r2SCAN+SOC run on Mn2FeIr in I4/mmm finished: orbital contribution to the Ir magnetic moment with spins oriented along the a axis = 0.036 Bohr magnetons, orbital contribution to the Mn magnetic moment with spins oriented along the c axis = 0.023 Bohr magnetons
r2SCAN+SOC run on CoNi2 in C2/m finished: orbital moment per Co atom for M ∥ [1 0 −0.20] = 0.085 Bohr magnetons, orbital moment per Co atom for M ∥ [0.48 0 1] = 0.084 Bohr magnetons
r2SCAN+SOC run on orthorhombic Sc2Co2Al in Cmmm finished: orbital contribution to the Sc magnetic moment with spins oriented along the c axis = -0.006 Bohr magnetons
r2SCAN+SOC run on orthorhombic YFeGa2 in Cmmm finished: orbital contribution to the Y magnetic moment with spins oriented along the a axis = -0.004 Bohr magnetons, orbital contribution to the Y magnetic moment with spins oriented along the c axis = -0.004 Bohr magnetons, orbital contribution to the Fe magnetic moment with spins oriented along the c axis = 0.066 Bohr magnetons
r2SCAN+SOC run on orthorhombic Pt2MnIn in Pmmn finished: orbital moment per Mn atom for M ∥ [−0.01 1 0] = 0.017 Bohr magnetons, orbital contribution to the Mn magnetic moment with spins oriented along the c axis = 0.032 Bohr magnetons
r2SCAN+SOC run on tetragonal CoRh2Pt in P4/mmm finished: orbital contribution to the Co magnetic moment with spins oriented along the c axis = 0.064 Bohr magnetons, orbital contribution to the Rh magnetic moment with spins oriented along the c axis = 0.048 Bohr magnetons, orbital contribution to the Pt magnetic moment with spins oriented along the c axis = 0.020 Bohr magnetons, orbital contribution to the Rh magnetic moment with spins oriented along the a axis = 0.056 Bohr magnetons, orbital contribution to the Pt magnetic moment with spins oriented along the a axis = 0.021 Bohr magnetons
r2SCAN+SOC run on rhombohedral V3Cr3Ga2 in R32 finished: orbital contribution to the Cr magnetic moment with spins oriented along the c axis = -0.011 Bohr magnetons, orbital contribution to the Cr magnetic moment with spins oriented along the a axis = -0.010 Bohr magnetons
r2SCAN+SOC run on orthorhombic Ti5Cr in Cmmm finished: orbital moment μL of Cr for b-axis magnetisation = -0.017 Bohr magnetons, orbital contribution to the Cr magnetic moment with spins oriented along the a axis = -0.017 Bohr magnetons
r2SCAN+SOC run on orthorhombic V2RhIr3 in Cmmm finished: orbital contribution to the Rh magnetic moment with spins oriented along the c axis = 0.014 Bohr magnetons
r2SCAN+SOC run on tetragonal Sc4FeCu in P4/mmm finished: orbital contribution to the Fe magnetic moment with spins oriented along the c axis = 0.053 Bohr magnetons, orbital contribution to the Fe magnetic moment with spins oriented along the a axis = 0.057 Bohr magnetons
r2SCAN+SOC run on TiCoIn5 in P4/mmm finished: orbital contribution to the Ti magnetic moment with spins oriented along the c axis = -0.044 Bohr magnetons, orbital contribution to the Co magnetic moment with spins oriented along the a axis = 0.080 Bohr magnetons
r2SCAN+SOC run on Mn2Pd3Pt2 in C2/m finished: orbital moment per Mn atom for M ∥ [1 0 −0.40] = 0.029 Bohr magnetons, orbital moment μL of Mn for b-axis magnetisation = 0.026 Bohr magnetons